Calculated properties

With GGA-PBEsol, we obtain for cubic Zn2Ni6C in Fm-3m, No. 225 a softest optical mode frequency at q = 0 (negative if unstable) of 128.1 cm⁻¹.
With DFT-LDA, we obtain for tetragonal RhIr2V in P4/mmm, No. 123 (remark: doubtful: it includes the strain energy of another functional's geometry) an energy relative to the composition-weighted average of VIr3 and VRh3 in their Pm-3m forms of -7.111 meV/atom.